First-principles data

At the r2SCAN level, Mn2FeCuN (space group P4/mmm) shows a density of states at the Fermi level of 0.46 per eV per atom.

At the r2SCAN level, cubic AlCu2Y (space group Fm-3m) shows a density of states at the Fermi level of 0.34 per eV per atom.

According to r2SCAN, tetragonal Au12Pd3Cr (space group P4/mmm) has a density of states at the Fermi level of 0.36 per eV per atom.

At the r2SCAN level, Au6Zn5 (space group Immm) shows a density of states at the Fermi level of 0.27 per eV per atom.

According to r2SCAN, cubic Al2La6O (space group Fm-3m) has a density of states at the Fermi level of 0.82 per eV per atom.

According to r2SCAN, hexagonal AlPtHf (space group P-62c) has a density of states at the Fermi level of 0.56 per eV per atom.

At the r2SCAN level, rhombohedral AlNi16La2 (space group R3m) shows a density of states at the Fermi level of 0.97 per eV per atom.

At the r2SCAN level, hexagonal RuCo3Hf2 (space group P6_3/mmc) shows a density of states at the Fermi level of 0.70 per eV per atom.

At the r2SCAN level, monoclinic Al5Co2Hf4 (space group P2/m) shows a density of states at the Fermi level of 0.36 per eV per atom.

At the r2SCAN level, Tl3Mn2CrSe6 (space group C2/m) shows a density of states at the Fermi level of 0.37 per eV per atom.

According to r2SCAN, orthorhombic ZrHf2C3 (space group Pnma) has a density of states at the Fermi level of 0.12 per eV per atom.

According to r2SCAN, tetragonal CuNi2Sb (space group I4/mmm) has a density of states at the Fermi level of 0.47 per eV per atom.

At the r2SCAN level, tetragonal Pd9Mn2W (space group P4/mmm) shows a density of states at the Fermi level of 0.42 per eV per atom.

At the r2SCAN level, B2 HgHo shows a density of states at the Fermi level of 0.65 per eV per atom.

According to r2SCAN, tetragonal InPd2Sr5 (space group I4/mcm) has a density of states at the Fermi level of 0.32 per eV per atom.

According to r2SCAN, orthorhombic PdAgO2 (space group Pmmm) has a density of states at the Fermi level of 0.38 per eV per atom.